At the r2SCAN level, S-MgCuAl2 shows a DOS within ~0.4 eV of E_F of 0.254 states/eV per atom.

According to PBE, the (010) surface of W3Mo (space group P21/m) (8.9 Å film) has a DOS within ~0.2 eV of E_F of 0.741 states/eV per atom.

At the PBE level, the (010) surface of CdZn2O3 (space group Imm2) (15.3 Å film) shows an electron affinity χ of 5.4 eV.

At the MACE-MPA-0 (machine-learned potential) level, Si2CGe (space group I-42d) shows a K_0 of 115 GPa.

At the PBEsol level, the (110) surface of TiNiCu (space group I4mm) (4.4 Å film) (remark: doubtful: it includes the strain energy of another functional's geometry) shows a specific surface energy of 1.9 J/m2.

According to PBEsol, the neutral V_Hf defect in Nb2HfO6 (space group P4_2/mnm) (supercell of 36 atoms) (remark: doubtful) has a cell spin magnetic moment of 0.108 μB and a highest spin magnetic moment among all atomic sites of 0.028 μB.

According to r2SCAN, Sn3CGe2(11-20) (space group P3m1) (4.1 Å slab) has an electron affinity χ of 4.1 eV.

According to LDA, the Br_Te defect (next to 6 Ge) in Sc2Ge2Te5 (space group P-3m1) (1 out of 20) (remark: doubtful) has a cell spin magnetic moment of 0.172 μB and a highest spin magnetic moment among all atomic sites of 0.006 μB.

According to SevenNet-l3i5 (machine-learned potential), ordered Ga0.5Al0.5N (space group P3m1) has a mean atomic volume of 11 Å³ per atom.

According to r²SCAN+rVV10, the F_O defect (3-fold site) in manganite (HMnO2) (1 out of 16) (remark: doubtful: it includes the strain energy of another functional's geometry) has a ΔE_sub of -0.3 eV.

At the PBE+D3(BJ) level, the neutral V_S defect (site 1 of 3) in WMoS3Se (space group P3m1) (supercell of 24 atoms) shows a mean outward NN displacement Δr around the defect of -0.050 angstrom and a maximum change in position of a host atom of 0.060 angstrom.

According to PBEsol, the neutral N_i defect in GeSi2N4 (space group P2_1/m) (supercell of 28 atoms) has a cell spin magnetic moment of 1 μB and a highest spin magnetic moment among all atomic sites of 0.438 μB.